crystal	symmetry	case	functional	remark	substitution energy [eV]
Cs3MnH5	I4/mcm	Rb substituting for Cs (8-fold site), 1 in 12	PET-OMat-S+D3(BJ) (machine-learned potential)	-	0.06
In2NP	P3m1	As substituting for N (site 1 of 3), 1 in 9	GGA-PBEsol	-	-0.79
Mo<sub>3</sub>GaSe<sub>3</sub>	P6<sub>3</sub>/m, hexagonal	Zn substitutional on Ga, on 1 of 4 sublattice sites	r²SCAN	doubtful	0.47
TiMo<sub>5</sub>IrAg	Pmm2, orthorhombic	Cd substitutional on Ag, on 1 of 4 sublattice sites	r²SCAN+SOC	-	-0.16
ScMn<sub>6</sub>Ge<sub>6</sub>	P6/mmm, hexagonal	As substitutional on Ge (site 3 of 3), on 1 of 18 sublattice sites	r²SCAN	-	-0.35
Zr<sub>2</sub>TaC<sub>2</sub>N	P3m1, trigonal	B substitutional on C (next to 3 Ta and 3 Zr), on 1 of 8 sublattice sites	r²SCAN	-	0.48
Sr<sub>2</sub>AuIn<sub>3</sub>	Cm, monoclinic	Tl substitutional on In (site 3 of 3), on 1 of 12 sublattice sites	r²SCAN	-	0.32
ZrSn<sub>3</sub>S<sub>6</sub>Se<sub>2</sub>	P3m1, trigonal	Te substitutional on Se (next to 3 Zr), on 1 of 6 sublattice sites	LDA	doubtful: it includes the strain energy of another functional's geometry	0.80
Si<sub>4</sub>CGe<sub>3</sub>	I-42m, tetragonal	P substitutional on C, on 1 of 8 sublattice sites	MS0	doubtful: it includes the strain energy of another functional's geometry	-0.39
Zr<sub>2</sub>Ir<sub>6</sub>B	P4/mmm, tetragonal	Sc substitutional on Zr, on 1 of 8 sublattice sites	HSE06	-	0.09
Ba3CaRu2O9	P63/mmc	F substituting for O (next to 1 Ru), 1 in 18	r²SCAN	not the ground state; doubtful: it includes the strain energy of another functional's geometry	-1.44
SnGe<sub>5</sub>	P2<sub>1</sub>, monoclinic	Sb substitutional on Ge (site 5 of 5), on 1 of 20 sublattice sites	vdW-DF3-opt1	doubtful: it includes the strain energy of another functional's geometry	0.23
YSc3Cu4	P4/mmm	Ta substituting for Sc (site 3 of 3), 1 in 12	HSE06	-	1.38
LiBaSb	P63/mmc	Zn substituting for Li, 1 in 8	PET-OMat-S+D3(BJ) (machine-learned potential)	-	1.03
3C-SiC	-	Au substitutional on Si, on 1 of 27 sublattice sites	r²SCAN+D3(BJ)	-	6.49
Hf<sub>2</sub>Zr<sub>3</sub>Sb<sub>3</sub>	P6<sub>3</sub>/mcm, hexagonal	Nb substitutional on Hf, on 1 of 8 sublattice sites	PET-OMAD-S (machine-learned potential)	-	0.39
ZrTiTe<sub>3</sub>	P-1, triclinic	Br substitutional on Te (4-fold site), on 1 of 18 sublattice sites	GGA-PBEsol	-	-0.21
chalcopyrite AgInS<sub>2</sub>	-	Na substitutional on In, on 1 of 8 sublattice sites	r²SCAN	-	1.62
Zr<sub>3</sub>N<sub>4</sub>	R-3m, rhombohedral	C substitutional on N (3-fold site), on 1 of 28 sublattice sites	SevenNet-0+D3(BJ) (machine-learned potential)	-	2.14
CaZn2Ga3	P6/mmm	In substituting for Zn, 1 in 12	MACE-MPA-0 (machine-learned potential)	-	0.57
Mg<sub>2</sub>RuH<sub>4</sub>	Cmcm, orthorhombic	Rh substitutional on Ru, on 1 of 8 sublattice sites	rev-vdW-DF2	doubtful: it includes the strain energy of another functional's geometry	0.30
Zr<sub>3</sub>Pd<sub>4</sub>Ge<sub>2</sub>Si<sub>2</sub>	C2/m, monoclinic	As substitutional on Si, on 1 of 6 sublattice sites	GGA-PBEsol	-	0.74
WMo2S5Te	P3m1	As substituting for Te, 1 in 7	rVV10	-	0.05
TiCoNiGa	F-43m, cubic	Hf substitutional on Ti, on 1 of 8 sublattice sites	r²SCAN	-	0.25